β-phase Ga₂O₃ (C2/m) at a doping level of 3.2×10²¹ cm⁻³ (F substituting for 5.56% of the O atoms), periodic array of neutral dopants, site beside 3 Ga (1 of them tetrahedral), at the undoped r2SCAN lattice, site symmetry m by r2SCAN (remark: not checked against measurements; another form is close in energy, and other methods may prefer it) -> ⟨d_NN⟩ around F 2.077 Å, shortest nearest-neighbour bond length at the fluorine atom 1.935 Å, largest first-shell F–neighbor separation 2.148 Å, magnitude of the F off-centring from the lattice site 0.12 Å, mean undoped-host bond length at the substitution site 1.909 Å, average linear lattice strain if the cell were allowed to relax 0.762 %